DFT results

BeZnS2 in P-4m2, tetragonal was studied in PET-OMat-S+D3(BJ) (machine-learned potential), where its mixing energy relative to ZnS and BeS in the F-43m structure equals 33.93 meV atom⁻¹.